First-principles data

crystal	symmetry	case	functional	remark	result	experimental value
Bi₂ZrCa	R3̄m	under uniaxial strain of -1.2% in the [11̄00] direction	PET-OMat-S (machine-learned potential)	-	lowest optical phonon at the zone centre (negative if imaginary) 82.93 cm⁻¹	-
infinite-layer SrCuO2	P4/mmm	-1.6% biaxial strain in the (001) plane	r2SCAN meta-GGA	-	lowest optical phonon at the zone centre (negative if imaginary) 158.9 cm⁻¹	-
PbAgBi	P63mc	-	PET-OMAD-S (machine-learned potential)	-	lowest optical phonon at the zone centre (negative if imaginary) 35.49 cm⁻¹	-
BiRb₂Cs	Fm3̄m	-	PBEsol+D3(BJ)	-	lowest optical phonon at the zone centre (negative if imaginary) 47.12 cm⁻¹	-
InAuSc₂	P4/mmm	under 2 GPa	r2SCAN meta-GGA	-	lowest optical phonon at the zone centre (negative if imaginary) 74.02 cm⁻¹	-
Ag2Rh5	I4/mmm	+2% uniaxial strain along [001]	DFT (PBEsol)	-	lowest optical phonon at the zone centre (negative if imaginary) 65.22 cm⁻¹	-
Hg₄SSeTe₂	I4̄2m	-	DFT (PBEsol)	-	lowest optical phonon at the zone centre (negative if imaginary) 17.76 cm⁻¹	-
delafossite CuAlO2	R-3m	-1% biaxial strain in the (11-20) plane	r2SCAN meta-GGA	-	lowest optical phonon at the zone centre (negative if imaginary) 153.1 cm⁻¹; mean lattice thermal conductivity at 300 K 70.09 W/(m K); lattice thermal conductivity across the c axis at 300 K 63.85 W/(m K); lattice thermal conductivity along the c axis at 300 K 82.55 W/(m K); mean lattice thermal conductivity at 300 K with a single isotope of each element 71.26 W/(m K)	unstrained CuAlO2 (delafossite, R-3m): thermal conductivity 3.5 W/(m K) (298 K), thermal conductivity 3.5 W/(m K) (298 K, bulk material)
ordered AlP₀.₈As₀.₂	I4̄	under 1 GPa	DFT (PBEsol)	-	lowest optical phonon at the zone centre (negative if imaginary) 132.5 cm⁻¹; mean lattice thermal conductivity at 300 K 38.19 W/(m K); lattice thermal conductivity across the c axis at 300 K 38.29 W/(m K); lattice thermal conductivity along the c axis at 300 K 37.97 W/(m K); mean lattice thermal conductivity at 300 K with a single isotope of each element 38.19 W/(m K)	-
GaPt₂Hf	P6₃/mmc	biaxially strained by +1.5% in the (112̄0) plane	HSE06 hybrid DFT	-	lowest optical phonon at the zone centre (negative if imaginary) 59.96 cm⁻¹	-
Zr₄Ti₂B₃C	C2	constrained to the Hf₂Zr₄B₃C lattice	r2SCAN meta-GGA	-	lowest optical phonon at the zone centre (negative if imaginary) 139.4 cm⁻¹	-
ordered Ge₀.₅Si₂.₅C	Amm2	-	MACE-MPA-0 (machine-learned potential)	doubtful: it relaxed to a cell whose proportions differ from the given one's by over 8%	lowest optical phonon at the zone centre (negative if imaginary) 112.1 cm⁻¹	-
Cd4ZnSe5	I-4m2	-	Stillinger-Weber (force field)	-	lowest optical phonon at the zone centre (negative if imaginary) 50.58 cm⁻¹	-
Zn₃HgMg₂S₆	P3m1	-	DFT (PBEsol)	-	lowest optical phonon at the zone centre (negative if imaginary) 24.77 cm⁻¹	-
SnTi₂N	R3̄m	-	DFT-LDA	-	lowest optical phonon at the zone centre (negative if imaginary) 103.2 cm⁻¹	-
Ir₂VTaO₈	Immm	biaxially strained by -0.5% in the (001) plane	r2SCAN meta-GGA	-	lowest optical phonon at the zone centre (negative if imaginary) 72.46 cm⁻¹	-